DFT results

BaCu [P63/mmc]
functional: r2SCAN+rVV10
lightness in the CIE L*a*b* color space: 80
CIELAB a*: 4
CIE b*: 16
CIELAB chroma C*: 16

AuRhZn2 [P4/mmm]
functional: r2SCAN
lightness in the CIE L*a*b* color space: 83
CIELAB a*: -1
CIE b*: 11
CIELAB chroma C*: 11